Calculated properties

Formula  Symmetry  lab value  Theory  Result
Ag  -  density = 10.5 g/cm³ (bulk), cohesive energy = 284.9 kJ/mol (enthalpy of atomisation)  r2SCAN  mass density 10.36 g/cm³; cohesion energy 2.87 eV atom⁻¹; density of states at the Fermi energy 0.259 per eV per atom
W$_2$Co$_3$Ru$_3$  #6  -  r2SCAN  mass density 13.66 g/cm³; cohesion energy 6.10 eV atom⁻¹; density of states at the Fermi energy 0.486 per eV per atom
Cs2PbC14Bi6  P1  -  r2SCAN+rVV10  mass density 5.93 g/cm³; cohesion energy 5.60 eV atom⁻¹; density of states at the Fermi energy 0.16 per eV per atom
alpha-PbO2  Pbcn  density = 9.75 g/cm³ (α (columbite type)); PbO2 (P42/mnm): cohesive energy = 3.35 eV per atom  r2SCAN  mass density 9.66 g/cm³; decomposition energy (negative if stable) -44 meV per atom; cohesion energy 3.80 eV atom⁻¹; density of states at the Fermi energy 0.02 per eV per atom
Ni$_7$Si  #225  -  PBEsol  mass density 8.78 g/cm³; decomposition energy (negative if stable) 20 meV per atom; density of states at the Fermi energy 1.34 per eV per atom
Sc$_5$As$_4$Se  #160  -  r2SCAN  mass density 4.84 g/cm³; decomposition energy (negative if stable) 33 meV per atom; cohesion energy 5.07 eV atom⁻¹; density of states at the Fermi energy 0.28 per eV per atom
ThGa  I41/amd  -  revTPSS  mass density 10.05 g/cm³; density of states at the Fermi energy 1.03 per eV per atom
SrW$_4$Re$_2$N$_9$  #38  -  r2SCAN  mass density 11.15 g/cm³; decomposition energy (negative if stable) 83 meV per atom; cohesion energy 6.27 eV atom⁻¹; density of states at the Fermi energy 0.16 per eV per atom
ZrOs$_2$Si$_2$  #139  -  r2SCAN  mass density 11.13 g/cm³; decomposition energy (negative if stable) 39 meV per atom; cohesion energy 6.91 eV atom⁻¹; density of states at the Fermi energy 0.36 per eV per atom
MgNiAl6V6O24(AsO4)2  R3  -  r2SCAN+rVV10  mass density 3.60 g/cm³; decomposition energy (negative if stable) 145 meV per atom; cohesion energy 5.68 eV atom⁻¹
(CH4)2(S6)  P-3  -  r2SCAN+rVV10  mass density 1.60 g/cm³; decomposition energy (negative if stable) 25 meV per atom; cohesion energy 3.42 eV atom⁻¹
Ba7Ta6O21  R-3m  -  r2SCAN+rVV10  mass density 8.30 g/cm³; decomposition energy (negative if stable) 8 meV per atom; cohesion energy 7.02 eV atom⁻¹; density of states at the Fermi energy 0.12 per eV per atom
RbBaB$_3$O$_6$  #182  -  r2SCAN  mass density 3.74 g/cm³; cohesion energy 6.19 eV atom⁻¹
KNdCl$_4$  #123  -  r2SCAN+rVV10  mass density 3.24 g/cm³; decomposition energy (negative if stable) 68 meV per atom
TiNb$_2$WSe$_2$  #12  -  r2SCAN  mass density 8.84 g/cm³; decomposition energy (negative if stable) 115 meV per atom; cohesion energy 5.74 eV atom⁻¹; density of states at the Fermi energy 0.53 per eV per atom
KSrMg$_2$Sn$_2$  #129  -  r2SCAN+rVV10  mass density 3.67 g/cm³; decomposition energy (negative if stable) 0 meV per atom; cohesion energy 2.71 eV atom⁻¹; density of states at the Fermi energy 0.33 per eV per atom
In$_{15}$MoO$_{24}$  #5  -  r2SCAN  mass density 6.98 g/cm³; decomposition energy (negative if stable) 22 meV per atom; cohesion energy 4.58 eV atom⁻¹; density of states at the Fermi energy 0.12 per eV per atom
Cs$_5$La$_{12}$Ga$_{18}$Ge$_{10}$  #25  -  r2SCAN+rVV10  mass density 5.41 g/cm³; decomposition energy (negative if stable) 36 meV per atom; cohesion energy 4.04 eV atom⁻¹; density of states at the Fermi energy 0.29 per eV per atom
Li$_2$ZnGeTe$_4$  #121  -  r2SCAN+rVV10  mass density 4.75 g/cm³; decomposition energy (negative if stable) 31 meV per atom; cohesion energy 2.94 eV atom⁻¹
Hf2Zr4C4O3  P21/m  -  PBEsol  mass density 8.59 g/cm³; decomposition energy (negative if stable) 86 meV per atom; density of states at the Fermi energy 0.19 per eV per atom
Hg$_2$Nb$_2$O$_7$  #227  -  r2SCAN+rVV10  mass density 8.14 g/cm³; decomposition energy (negative if stable) -18 meV per atom; cohesion energy 5.23 eV atom⁻¹
L12 TaIr$_3$  -  density = 20.6 g/cm³ (approximate)  r2SCAN  mass density 21.26 g/cm³; decomposition energy (negative if stable) -160 meV per atom; cohesion energy 8.05 eV atom⁻¹; density of states at the Fermi energy 0.28 per eV per atom
RhPtSb$_2$  #58  -  r2SCAN  mass density 11.26 g/cm³; decomposition energy (negative if stable) 8 meV per atom; cohesion energy 4.53 eV atom⁻¹; density of states at the Fermi energy 0.48 per eV per atom
Ca2As2O7  P41212  -  r2SCAN  mass density 3.85 g/cm³; decomposition energy (negative if stable) 9 meV per atom; cohesion energy 4.98 eV atom⁻¹